First-principles data

At the r2SCAN+U level, triclinic Cr2MnCuO6 (P1, No. 1) shows an O 2p electron count per atom (filled states) of 5.0 and an O 2p-band center vs. VBM (occupied states) of -4.08 eV.

According to r2SCAN, tetragonal AgLa2O2 (I4/mmm, No. 139) has an O 2p electron count per atom (filled states) of 4.7 and an occupied O 2p band center relative to the Fermi level of -5.02 eV.

According to r2SCAN, Y2Fe3Ge4 (Cmce) has an Y 4d electron count per atom (filled states) of 2.3, an occupied Y 4d band center relative to the Fermi level of -2.80 eV, a Fe 3d electron count per atom (filled states) of 6.7, an occupied Fe 3d band center relative to the Fermi level of -2.71 eV, a Ge 4s electron count per atom (filled states) of 1.4 and an occupied Ge 4s band center relative to the Fermi level of -8.97 eV.

According to r2SCAN, tetragonal Sn4Pt3RhLa2 (P-4m2, No. 115) has a La 5d electron count per atom (filled states) of 2.0, an occupied La 5d band center relative to the Fermi level of -2.47 eV, a La 4f electron count per atom (filled states) of 0.2, an occupied La 4f band center relative to the Fermi level of -1.87 eV, a Rh 4d electron count per atom (filled states) of 8.5 and an occupied Rh 4d band center relative to the Fermi level of -2.25 eV.